Computed values

formula; system; theory; remark; result
rock-salt MgO; Se substitutional on O, zero net charge; r²SCAN + T-matrix and Boltzmann transport; this method missed its lab check; "threshold defect concentration (lowering the lattice thermal conductivity at 300 K by 10%) 1.8e+19 cm⁻³; threshold defect concentration (lowering the lattice thermal conductivity at 300 K by 50%) 3.1e+20 cm⁻³"
NH2* on CH2CHCH2-precovered Rh(111), 2.0 CH2CHCH2 nm⁻²; A = 1.01 nm²; rev-vdW-DF2; -; "net Bader charge on the adsorbate -0.25 e; work function change on adsorption -0.31 eV; highest harmonic wavenumber of the adsorbate 3411 cm-1"